Computed values

PBEsol predicts that ordered AlP$_{0.5}$As$_{0.5}$ (space group No. 26) has a static ε$_r$ of 11.
PBE gives InGaAlP$_3$ (space group No. 156) (remark: doubtful) a static ε$_r$ of 13.
PBE+D3(BJ) gives SnPtS4 (space group P2/m) (remark: doubtful) a static ε$_r$ of 17.
PBEsol predicts that In$_4$GaAlN$_6$ (space group No. 8) (remark: doubtful) has a static ε$_r$ of 14.
PBEsol predicts that InGaAl2O6 (space group R3) has a static ε$_r$ of 13.
PBEsol predicts that ordered Na$_2$Si$_{0.5}$Ge$_{0.5}$O$_3$ (space group No. 8) has a static ε$_r$ of 6.
PBE predicts that Au3NbSeS3 (space group R3m) (remark: doubtful) has a static ε$_r$ of 8.
LDA gives ordered Sc$_{0.5}$In$_{0.5}$N (space group No. 12) a static ε$_r$ of 44.
PBEsol predicts that ordered Si$_{1.5}$Ge$_{1.5}$N$_4$ (space group No. 5) has a static ε$_r$ of 11.
PBEsol gives Sc$_2$Ga$_3$AlN$_6$ (space group No. 156) a static ε$_r$ of 49.
PBE predicts that ordered Al$_{0.5}$Ga$_{0.5}$F$_3$ (space group No. 148) has a static ε$_r$ of 6.
In the lab, Zr0.5Ti0.5O2 (alpha-PbO2 type, Pbcn) shows a static permittivity of 42.4 (ceramic, at 8.3 GHz). PBE gives ordered Zr$_{0.5}$Ti$_{0.5}$O$_2$ (space group No. 141) a static ε$_r$ of 26.
PBEsol gives ordered Cd$_{0.25}$Hg$_{0.25}$Zn$_{0.5}$S (space group No. 6) (remark: doubtful) a static ε$_r$ of 12.
PBEsol predicts that Li$_4$Si$_2$PN$_3$ (space group No. 38) has a static ε$_r$ of 8.
LDA gives ZnCd3Te4 (space group P-43m) (remark: doubtful) a static ε$_r$ of 12.
PBE predicts that La$_4$S$_5$O (space group No. 8) has a static ε$_r$ of 20.